r²SCAN run on SnAuNi (space group Pnma) finished: σ_abs/V for a small spherical nanoparticle in water at λ = 400–700 nm = 16 μm²/μm³, σ_abs/V for a small spherical nanoparticle in water at λ = 700–1350 nm = 5.3 μm²/μm³
r²SCAN run on CsGa3Se2O6F6 (space group P6_3mc) finished: bulk elastic modulus = 39 GPa